DFT results

Within HSE06@PBE, Br8TaY (P2) is found to have a calculated band gap of 2.7 eV.

The (10-10) surface of MoW2 (P-3m1) (15.4 Å film) was studied in GGA-PBEsol, where its mean distance to the nearest neighbour equals 2.637 Å, its distance between the film's outermost nuclei equals 13.78 Å and its shortest distance between two atoms equals 2.529 Å.